compound	symmetry	functional	result
(151) Cu2Au surface	Cmmm, no. 65	DFT-r2SCAN	specific surface energy 1.32 J/m²
Nb3V5O20	P4/n, no. 85	r2SCAN+U	bulk modulus B 42 GPa